Crystal & Case & Method & Remark & Proportion of the band due to the named motion [%] \\
\hline
α-cristobalite SiO2(101) with 4.9 single silanols per nm² & band of the rock of CH3 bonded to N (mixed with the antisymmetric N-C stretch of CH3 bonded to N; the 4th highest in wavenumber of 4 such; one mode per cell) at the reacting site after the step O-H* + SiMe2(NMe2)2 → O-SiMe2(NMe2)* + HNMe2, 1.6 nm² cell & r2SCAN+rVV10 & the product may have lower forms & 66 \\
clean Si(001)-(2×1) surface & band of the wag of SiH2 bonded to Si (mixed with the wag of H bonded to two Si; one mode per cell) at the reacting site after the step Si2H6(g) → Si2H5* + H* (at the two atoms of one dimer (bare Si and bare Si)), 2.4 nm² cell & r2SCAN+rVV10 & the product may have lower forms & 48 \\
hydroxylated m-HfO$_{2}$(-111) with 2.3 terminal and 2.3 bridging OH groups per nm² & band of the bend of CH bonded to two C (mixed with the C-C stretch of CH bonded to two C; skeletal bend at C bonded to two C and N; the 2nd highest in wavenumber of 9 such; one mode per cell) at the reacting site after the step OH* + aniline → NHPh* + H2O, 1.3 nm² cell & r2SCAN+rVV10 & the product may have lower forms & 46 \\
β-Si$_{3}$N$_{4}$(0001) surface terminated with 6.0 NH$_{2}$ and 6.0 NH per nm² & band of the skeletal bend at N bonded to two C and Si (mixed with the skeletal bend at Si bonded to C and three N; one mode per cell) at the reacting site after the step N-H* + SiMe2(NMe2)2 → N-SiMe(NMe2)2* + CH4, 1.5 nm² cell & r2SCAN+rVV10 & the product may have lower forms & 55 \\